According to r2SCAN, Ta substituting for Zr next to Mg substituting for Zr in monoclinic ZrO₂ [P2₁/c, No. 14] (q = -1) (remark: such values missed their lab check, which had only other elements) has a Zr 3d EB(defective) − EB(pristine) in the initial-state picture for an atom 3.1 Å from the defect centre of -0.07 eV, a Zr 3d EB(defective) − EB(pristine) in the initial-state picture for an atom 4.3 Å from the defect centre of -0.35 eV and a Zr 3d EB(defective) − EB(pristine) in the initial-state picture for an atom 4.5 Å from the defect centre of -0.34 eV.

According to r2SCAN, Ta substituting for Hf next to N substituting for O in ordered Hf₀.₅Zr₀.₅O₂ [Pc, No. 7] (polar o-phase, (001) planes stacked Hf/Zr/Hf/Zr, q = 0, O site with 2 × d(Hf–O) of 2.13–2.25 Å and 2 × d(Zr–O) of 2.13–2.26 Å) (remark: such values missed their lab check, which had only other elements) has a Zr 3d binding energy shift from the defect-free crystal in the initial-state approximation, for one atom 2.7 Å from the defect centre (lower value of 2 site types at this distance) of -0.28 eV, a Zr 3d BE(defective) − BE(pristine), initial state only, single atom, higher-valued of 2 kinds of site at 2.7 Å from the defect centre of -0.12 eV and a Hf 4f EB(defective) − EB(pristine) in the initial-state picture for an atom 2.7 Å from the defect centre of -0.12 eV.